YPTe (space group Pnma, No. 62) was studied in r2SCAN shifted to the HSE06 gap, where its calculated absorption onset energy minus bandgap equals 0.50 eV, its absorption threshold for vertical transitions at α = 10 μm⁻¹ equals 1.16 eV, its direct optical absorption coefficient α at λ = 589 nm equals 16 per μm and its photovoltaic efficiency limit of a 0.5 μm film from direct optical transitions equals 9.2 %. Within r2SCAN+U shifted to the HSE06 gap, Ca2CrRuO6 (space group P2_1/c, No. 14) is found to have a calculated absorption onset energy minus bandgap of 0.15 eV, an absorption threshold for vertical transitions at α = 10 μm⁻¹ of 2.26 eV, a direct optical absorption coefficient α at λ = 589 nm of 2.0 per μm and a photovoltaic efficiency limit of a 0.5 μm film from direct optical transitions of 19.8 %. Within r2SCAN+U shifted to the HSE06 gap, Na2Ni2CoO6 (space group C2/m, No. 12) is found to have a calculated absorption onset energy minus bandgap of 0.11 eV, an absorption threshold for vertical transitions at α = 10 μm⁻¹ of 2.63 eV, a direct optical absorption coefficient α at λ = 589 nm of 0.00 per μm and a photovoltaic efficiency limit of a 0.5 μm film from direct optical transitions of 13.6 %. Ac2CdOsO8 (space group P-1) was studied in r2SCAN shifted to the HSE06 gap, where its calculated absorption onset energy minus bandgap equals 0.08 eV, its absorption threshold for vertical transitions at α = 10 μm⁻¹ equals 2.16 eV, its direct optical absorption coefficient α at λ = 589 nm equals 6.3 per μm and its photovoltaic efficiency limit of a 0.5 μm film from direct optical transitions equals 24.1 %. Within r2SCAN shifted to the HSE06 gap, orthorhombic SrCuO2 is found to have a calculated absorption onset energy minus bandgap of 0.18 eV, an absorption threshold for vertical transitions at α = 10 μm⁻¹ of 3.56 eV, a direct optical absorption coefficient α at λ = 589 nm of 0.00 per μm and a photovoltaic efficiency limit of a 0.5 μm film from direct optical transitions of 1.2 %. CuAu-ordered In0.5Al0.5As was studied in r2SCAN+rVV10 shifted to the HSE06 gap, where its calculated absorption onset energy minus bandgap equals 0.07 eV, its absorption threshold for vertical transitions at α = 10 μm⁻¹ equals 2.70 eV, its direct optical absorption coefficient α at λ = 589 nm equals 3.9 per μm and its photovoltaic efficiency limit of a 0.5 μm film from direct optical transitions equals 28.1 %. SrHg2Br6 (space group C2/m, No. 12) was studied in r2SCAN+rVV10 shifted to the HSE06 gap, where its calculated absorption onset energy minus bandgap equals 0.17 eV, its absorption threshold for vertical transitions at α = 10 μm⁻¹ equals 3.32 eV, its direct optical absorption coefficient α at λ = 589 nm equals 0.00 per μm and its photovoltaic efficiency limit of a 0.5 μm film from direct optical transitions equals 10.5 %. Ag2MgSnTe4 (space group I-4, No. 82) was studied in r2SCAN+rVV10 shifted to the HSE06 gap, where its calculated absorption onset energy minus bandgap equals 0.09 eV, its absorption threshold for vertical transitions at α = 10 μm⁻¹ equals 1.78 eV, its direct optical absorption coefficient α at λ = 589 nm equals 32 per μm and its photovoltaic efficiency limit of a 0.5 μm film from direct optical transitions equals 30.3 %.